DFT results

* AgAuHfZn [No. 216], in the HfAuCuZn lattice: r2SCAN ⟨dNN⟩ 2.750 Å, average Ag-site bond length (8 nearest neighbors) 2.750 Å
* Sr2ScO3Cl [P4/nmm], +3% uniaxial strain along [110]: PBEsol total energy per atom referenced to zero strain 7.094 meV/atom, σ (uniaxial, tension positive) 4.577 GPa